Relaxed structures from a DFT study of S on O's site next to Sc on Hf's site in HfO2 (P21/c); on the O site with 3 Hf at a mean 2.08 Å

They can include metastable forms, forms that only their symmetry keeps from distorting, and reference structures, such as a clean host or a free molecule. Many lattices were held, and may come from another functional. Learned potentials proposed many of the starting structures, and made any amorphous part.

A supercell with the defect (47 Hf, 95 O, 1 S and 1 Sc atoms, net moment 1 μB), relaxed in HSE06:
144
Lattice="-4.2489 10.3633 -5.2169 4.2489 10.3633 5.2169 11.0918 -5.1816 -5.2374" pbc="T T T"
Sc 7.579 5.124 -8.861
O 6.048 6.485 -7.902
O 6.565 3.758 -7.697
O 6.62 9.071 -7.729
O 8.462 0.847 -7.031
O 3.324 6.028 -7.013
O 8.47 11.223 -7.035
O 8.413 5.905 -6.925
Hf 5.081 10.137 -6.762
Hf 5.061 4.974 -6.74
Hf 7.302 7.557 -6.37
Hf 7.291 2.348 -6.299
Hf 2.186 7.561 -6.308
O 9.036 3.415 -6.056
O 9.039 8.641 -6.079
O 9.049 -1.736 -6.035
O 3.893 3.455 -6.001
O -1.2 8.643 -6.024
O 3.907 8.634 -6.028
O 10.884 -3.923 -5.397
O 10.855 6.428 -5.361
O 5.732 1.247 -5.337
O 10.859 1.252 -5.349
O 0.632 6.446 -5.337
O 5.728 6.436 -5.322
O 5.719 11.613 -5.347
O 10.843 11.594 -5.348
O 0.628 11.663 -5.32
O 6.215 3.923 -5.106
O 1.103 9.132 -5.114
O 6.223 9.095 -5.132
O 8.043 1.718 -4.415
O 2.93 6.91 -4.405
O 8.037 6.918 -4.449
O 2.922 12.113 -4.419
O 8.018 12.062 -4.447
Hf 9.764 2.806 -4.156
Hf 4.663 7.977 -4.151
Hf 9.759 7.982 -4.173
Hf 9.714 13.126 -4.157
Hf 9.8 -2.417 -4.135
Hf 4.649 2.806 -4.135
Hf -0.472 8.001 -4.139
Hf 4.657 13.176 -4.145
Hf -0.219 13.27 -4.103
Hf 6.88 0.199 -3.702
Hf 12.022 0.24 -3.718
Hf 1.758 5.411 -3.697
Hf 6.873 5.407 -3.715
Hf 11.983 5.398 -3.715
Hf 1.786 10.575 -3.692
Hf 6.86 10.563 -3.71
Hf 11.979 10.565 -3.717
Hf 6.873 15.761 -3.706
S -2.458 12.474 -3.57
O 8.585 -0.895 -3.432
O 3.461 4.3 -3.384
O 8.592 4.321 -3.442
O -1.617 9.501 -3.422
O 3.501 9.506 -3.431
O 8.59 9.487 -3.436
O 3.501 14.704 -3.432
O 8.567 14.656 -3.422
O 10.418 6.517 -2.751
O 5.306 1.331 -2.723
O 10.426 1.348 -2.744
O 0.192 6.518 -2.724
O 5.295 6.505 -2.717
O 0.255 11.724 -2.717
O 5.307 11.693 -2.737
O 10.411 11.659 -2.746
O 5.305 16.891 -2.738
O 5.784 -1.331 -2.504
O 0.672 3.846 -2.502
O 5.779 3.844 -2.509
O 10.896 3.855 -2.526
O 0.694 9.029 -2.505
O 5.793 9.017 -2.511
O 10.902 9.016 -2.519
O 0.748 14.24 -2.493
O 5.785 14.202 -2.503
O 7.613 0.861 -1.822
O 2.485 6.028 -1.781
O 12.722 6.05 -1.832
O 7.616 6.059 -1.823
O 2.522 11.223 -1.8
O 7.614 11.233 -1.826
O 2.524 16.431 -1.802
O 2.478 0.878 -1.726
Hf 9.338 4.979 -1.551
Hf 9.333 10.141 -1.553
Hf 4.216 -0.199 -1.518
Hf -0.909 4.976 -1.521
Hf 4.21 4.963 -1.522
Hf -0.89 10.116 -1.538
Hf 4.233 10.15 -1.534
Hf 4.234 15.337 -1.534
Hf -0.889 15.354 -1.537
Hf 1.278 2.416 -1.143
Hf 6.47 2.378 -1.119
Hf 11.527 2.374 -1.112
Hf 1.331 7.566 -1.084
Hf 6.441 7.56 -1.095
Hf 11.567 7.557 -1.099
Hf 1.343 12.73 -1.069
Hf 6.444 12.734 -1.087
Hf 1.32 17.934 -1.071
O 8.182 3.451 -0.835
O 13.232 3.457 -0.832
O 3.063 8.635 -0.822
O 8.156 8.652 -0.81
O 3.06 13.823 -0.817
O 3.061 3.4 -0.736
O 9.991 6.445 -0.133
O 4.873 6.462 -0.109
O 4.879 11.623 -0.123
O 0.269 3.939 0.104
O 10.464 3.928 0.096
O 5.446 3.998 0.074
O 0.235 9.108 0.099
O 5.363 9.124 0.113
O 10.473 9.105 0.094
O 0.25 14.276 0.104
O 5.357 14.3 0.113
O 0.17 19.389 0.086
O 7.195 6.938 0.793
O 12.307 6.891 0.784
O 2.038 6.98 0.82
O 2.071 12.09 0.801
O 7.175 12.084 0.818
O 2.058 17.269 0.81
Hf 3.792 8.007 1.08
Hf 8.915 8.009 1.074
Hf 3.787 13.177 1.063
Hf 6.051 5.463 1.535
Hf 6.004 10.579 1.534
O 2.793 4.534 1.714
O 2.626 9.52 1.796
O 7.729 9.514 1.819
O 2.622 14.681 1.801
O 4.479 6.569 2.515
O 4.451 11.719 2.475
O 4.926 9.06 2.726
Hf 3.346 10.141 3.701
